{"formula": "ZnBa(110) slab", "sg": "Pm-3m, No. 221", "case": "d_slab = 11.3 Å", "xc": "vdW-DF-cx", "remark": "doubtful: it includes the strain energy of another functional's geometry", "E_surf [J/m^2]": 0.84}
{"formula": "In₁₂MgCa₃", "sg": "P4/mmm, No. 123", "case": "neutral Mg antisite on the Ca site (Mg_Ca) (site 1 of 2), 32-atom supercell", "xc": "DFT (r2SCAN)", "density of states within about 0.4 eV of the Fermi energy [states/eV per atom]": 0.443}